Compound	Space group	Functional	Result
La₃MoO₆	#148	r²SCAN+U	mass density 6.12 g cm⁻³; decomposition energy ΔE_d (compound minus competing phases) 45 meV/atom
FeCo₆Ni₃	#123	r²SCAN	shear elastic modulus 90 GPa; E-modulus 236 GPa